First-principles data

DFT-PBEsol gives AlCuPd2 (space group I4/mmm) a θD from the mean sound velocity of 370.1 K.